DFT results

FeRuGe3(112) surface (P-4c2) was studied in PET-MAD, on structures that it relaxed and DFT didn't (remark: on (112), next to Fe and Ru), where its energy of H2's fragments side by side by a learned potential, which relaxed the structures equals -0.67 eV.

Within PET-MAD, on structures that it relaxed and DFT didn't, Heusler Pd2MnIn(110) surface (remark: on (110), next to Mn and Pd) is found to have an energy of H2's fragments side by side by a learned potential, which relaxed the structures of -1.53 eV.

The (100) surface of Rh5IrSe8 (P2/m) was studied in PET-MAD, on structures that it relaxed and DFT didn't (remark: on the Rh2IrSe4 side of (100), next to Ir and Rh), where its energy of H2's fragments side by side by a learned potential, which relaxed the structures equals -0.77 eV.

Within PET-MAD, on structures that it relaxed and DFT didn't, Co4Ge3As(011) surface (Pm) (remark: on the GeAs side of (011), next to Co and Ge) is found to have an energy of H2's fragments side by side by a learned potential, which relaxed the structures of -0.25 eV.

PdAuBi3(001) surface (P21/m) was studied in PET-MAD, on structures that it relaxed and DFT didn't (remark: on (001), next to Bi and Pd), where its energy of H2's fragments side by side by a learned potential, which relaxed the structures equals 0.57 eV.

Ba2MnO3(10-1) surface (C2/c) was studied in PET-MAD, on structures that it relaxed and DFT didn't (remark: on (10−1), next to Ba and Mn), where its energy of H2's fragments side by side by a learned potential, which relaxed the structures equals -0.58 eV.